[r2SCAN] Cu2Pd9Fe [P4/mmm]: nearest-neighbour Fe–Pd distance = 2.71 Å, nearest-neighbour Pd–Cu distance = 2.71 Å, nearest-neighbour Pd–Pd distance = 2.71 Å
[r2SCAN] fluorite-type praseodymium dihydride: reflectivity (450 nm) = 29 %, reflectivity (550 nm) = 27 %, reflectivity (633 nm) = 21 %, reflectivity (650 nm) = 20 %
[r2SCAN] Ca2PdAu3Zn4 [P-4m2] (remark: metallic, and in good metals electrons carry most of the heat): bulk/shear modulus ratio = 5.15, P-wave velocity V_P = 3.40 km s⁻¹, transverse sound velocity = 1.34 km s⁻¹, average sound velocity = 1.52 km s⁻¹, θ_D = 168 K, glass limit of κ_lat = 0.47 W/m·K
[r2SCAN] ZnZr2Si [Amm2]: Im ε_inter at ħω = 0.5 eV = 39, Im ε_inter at ħω = 0.75 eV = 22, Im ε_inter at ħω = 1 eV = 21, Im ε_inter at ħω = 1.25 eV = 16, Im ε_inter at ħω = 1.5 eV = 22, Im ε_inter at ħω = 2 eV = 16